First-principles data

At the DFT-PBEsol level, ZrMo2O8 (Pmn21) (+1% uniaxial strain along [001]) shows a computed smallest direct gap of 3.292 eV. According to HISS, CdCu₂Se₄Si (I-42m, no. 121) has a computed smallest direct gap of 2.092 eV and a hole mass (harmonic mean over directions) of 0.362 m_e.